Computed values

BaSrCu2Se2F2 (P4mm) by DFT-HSE06 (remark: doubtful: it includes the strain energy of another functional's geometry) -> formation energy -2.22 eV atom⁻¹